[r²SCAN] LaPoF (P63/mmc): magnetic moment per atom = 0.00 Bohr magnetons per atom